{"compound": "TlZnZr6", "space_group": "Pm-3, No. 200", "method": "r2SCAN meta-GGA", "shear modulus [GPa]": 61, "Young's modulus [GPa]": 152}
{"compound": "PtO2/phosphorene bilayer", "method": "r²SCAN+rVV10", "interlayer binding energy [meV Å⁻²]": 18.6, "vertical distance between the layers [angstrom]": 3.01, "interfacial dipole [eV]": 0.314}
{"compound": "amorphous SiO2/HfO2 with a mixed-oxide dipole layer (50% Bi, 50% Na)", "method": "r2SCAN meta-GGA", "remark": "a learned potential made the glass", "ΔV_th [V]": -1.27, "extra thickness [angstrom]": 2.36, "energy difference ΔE per cation relative to the parent oxide crystal [eV]": -0.872}
{"compound": "monoclinic MgWO4(110)/orthorhombic BaZnF4(010) interface, lattice match 2", "method": "r²SCAN+rVV10", "work of interfacial separation [J/m2]": 0.477, "minimum distance across the interface d_min [angstrom]": 2.02, "interfacial dipole [eV]": 0.812}
{"compound": "F-43m InSb(110) on Fm-3m CdF2(110)", "method": "r²SCAN+rVV10 with HSE06 band edges", "hole barrier from InSb into CdF2 [eV]": 4.96}
{"compound": "orthorhombic Sr3As4(110)/cubic ZrOS(100) interface", "method": "r²SCAN+rVV10", "work of interfacial separation [J/m2]": 1.61, "minimum distance across the interface d_min [angstrom]": 2.33, "interfacial dipole [eV]": -0.942}
{"compound": "I4mm BaSrTi2O6(100) [perovskite (110)] on Fm-3m Ba2MgWO6(110), fit 2", "method": "r²SCAN+rVV10", "work of interfacial separation [J/m2]": 0.942, "minimum distance across the interface d_min [angstrom]": 2.01}
{"compound": "GaP0.625Sb0.375/InP heterojunction on a (110) InP substrate", "method": "HSE06 with spin–orbit coupling", "electron barrier from GaP0.625Sb0.375 into InP [eV]": -0.147, "hole barrier from GaP0.625Sb0.375 into InP [eV]": 0.803, "computed E_g(GaP0.625Sb0.375) [eV]": 0.729, "computed E_g(InP) [eV]": 1.38}
{"compound": "LaAl0.5Sc0.5O3/K0.5Na0.5TaO3 on BaSn0.25Ti0.75O3(001)", "method": "a dielectric-dependent hybrid with spin–orbit coupling", "remark": "this method failed a lab check: barrier for electrons", "electron barrier from LaAl0.5Sc0.5O3 into K0.5Na0.5TaO3 [eV]": -2.42}
{"compound": "orthorhombic Pb2OClF(001)/hexagonal BeO(10-10) interface", "method": "r²SCAN+rVV10", "work of interfacial separation [J/m2]": 0.758, "minimum distance across the interface d_min [angstrom]": 1.59, "interfacial dipole [eV]": -0.303}
{"compound": "tetragonal FePt(100)/perovskite GdGaO3(100) interface, lattice match 3", "method": "r²SCAN+rVV10", "minimum distance across the interface d_min [angstrom]": 2.01, "interfacial dipole [eV]": -0.260}
{"compound": "Pm-3m BaZrO3(110) on I-42d CuGaTe2(110)", "method": "r²SCAN+rVV10", "work of interfacial separation [J/m2]": 1.09, "minimum distance across the interface d_min [angstrom]": 1.88, "interfacial dipole [eV]": -1.48}
{"compound": "I4/mmm RbAgO(110) on I41/a CaMoO4(001)", "method": "r²SCAN+rVV10 with HSE06 band edges", "hole barrier from RbAgO into CaMoO4 [eV]": 3.43, "electron barrier from CaMoO4 into RbAgO [eV]": 1.49}
{"compound": "orthorhombic InI(001)/tetragonal CdAs2(100) interface, lattice match 2", "method": "r²SCAN+rVV10", "work of interfacial separation [J/m2]": 0.512, "minimum distance across the interface d_min [angstrom]": 2.77, "interfacial dipole [eV]": 0.367}
{"compound": "R3m BaTiO3(11-20) on Fd-3m CoCr2O4(110)", "method": "r²SCAN+rVV10 with HSE06 band edges", "hole barrier from BaTiO3 into CoCr2O4 [eV]": -1.35, "electron barrier from CoCr2O4 into BaTiO3 [eV]": -1.54}
{"compound": "cubic MgSe(100)/trigonal Si3N4(10-10) junction", "method": "r²SCAN+rVV10 with HSE06 band edges", "hole barrier from MgSe into Si3N4 [eV]": 1.61, "electron barrier from Si3N4 into MgSe [eV]": -2.00}
{"compound": "Fm-3m Ag(110) on I4/mmm La2O2Te(103)", "method": "r²SCAN+rVV10", "remark": "this method failed a lab check: work of separation", "work of interfacial separation [J/m2]": 1.00}
{"compound": "orthorhombic Sb2Se3(101)/cubic Si(110) junction, lattice match 2", "method": "r²SCAN+rVV10 with HSE06 band edges", "hole barrier from Sb2Se3 into Si [eV]": -0.327, "electron barrier from Si into Sb2Se3 [eV]": -0.101}
{"compound": "Fm-3m ScSe(100) on F-43m GaN(110)", "method": "r²SCAN+rVV10", "remark": "this method failed a lab check: work of separation", "work of interfacial separation [J/m2]": 1.56}
{"compound": "Fd-3m Ge(110) on Fd-3m La2Zr2O7(110)", "method": "r²SCAN+rVV10", "work of interfacial separation [J/m2]": 0.927, "minimum distance across the interface d_min [angstrom]": 1.89, "interfacial dipole [eV]": 1.61}
{"compound": "cubic Ca(110)/cubic RuGe(110) interface", "method": "r²SCAN+rVV10", "remark": "this method failed a lab check: work of separation", "work of interfacial separation [J/m2]": 2.62}
{"compound": "γ′-Cu3Al(001)/cubic RbI(100) interface", "method": "r²SCAN+rVV10", "remark": "this method failed a lab check: work of separation", "work of interfacial separation [J/m2]": 0.412}
{"compound": "orthorhombic AgCuS(100)/rhombohedral NaYS2(0001) junction, lattice match 2", "method": "r²SCAN+rVV10 with HSE06 band edges", "hole barrier from AgCuS into NaYS2 [eV]": 0.827, "electron barrier from NaYS2 into AgCuS [eV]": -1.23}
{"compound": "Fddd RuAl2(001) on I-42m Cu2WS4(001)", "method": "r²SCAN+rVV10", "work of interfacial separation [J/m2]": 0.828, "minimum distance across the interface d_min [angstrom]": 2.38, "interfacial dipole [eV]": -0.265}